First-principles data

Compound & System & Theory & Remark & Result \\
\hline
CH3CH2OH* dissociation to CH3CH2O* + H* on (CH3)3CN/Mo(110) with 2.9 (CH3)3CN species/nm² & periodic surface cell of 1.75 square nanometres & RPBE//rev-vdW-DF2 & - & E_a,rev (from separately adsorbed products) 1.66 eV \\
surface reaction of adsorbed Si3H8 with adsorbed Br, giving adsorbed SiH3SiH2SiH2 and HBr, on Si-terminated tetragonal MoSi2(112) carrying 6.5 pre-adsorbed Br per nm² & periodic surface cell of 1.24 square nanometres & r2SCAN+rVV10//rev-vdW-DF2 & the same calculation in rev-vdW-DF2 missed its lab check on clean surfaces' barriers; the surface itself rearranges; the layer rearranges into a higher form than its reference, and a lower one may exist; the layer has a lower arrangement that the search missed; the barrier may be too high, as the path starts above the reactants' lowest state & E_a,rev (from separately adsorbed products) 1.34 eV \\
SiH2I2* → SiH2I* + I* on the Si-terminated NbSi2(10-12) surface with 7.8 CH3O/nm² preadsorbed & periodic surface cell of 1.53 square nanometres & r2SCAN+rVV10//rev-vdW-DF2 & the same calculation in rev-vdW-DF2 missed its lab check on clean surfaces' barriers; the surface itself rearranges; the layer rearranges into a higher form than its reference, and a lower one may exist; an adsorbed state may be short-lived; the saddle has no imaginary mode on a rigid slab & E_a,rev (from separately adsorbed products) 2.02 eV \\
Ru(C6H6)(chd)* → Ru(cyclo[CCHCHCHCHCH])(chd)* + H* step on the (0001) facet of Ru with a preadsorbed CO layer of 7.5 per nm² & 1.59 nm² cell, chd: 1,3-cyclohexadiene & r2SCAN+rVV10//rev-vdW-DF2 & the same calculation in rev-vdW-DF2 missed its lab check on clean surfaces' barriers; an adsorbate's ring lies on the surface, and has nearly left its metal & E_a,rev (from separately adsorbed products) 2.79 eV \\
reaction (Cp)* → cyclo[CCHCHCHCH]* + H* on Ni-terminated δ-Ni2Si(100) (axes b < a < c) precovered with 15.3 Si per nm² & periodic surface cell of 1.05 square nanometres & optB88-vdW//rev-vdW-DF2 & the same calculation in rev-vdW-DF2 missed its lab check on clean surfaces' barriers; the barrier may be too high, as the path starts above the reactants' lowest state & E_a,rev (from separately adsorbed products) 1.50 eV; transition-state destabilisation relative to the clean surface, both energies referenced to the gas (positive = less stable) 1.01 eV \\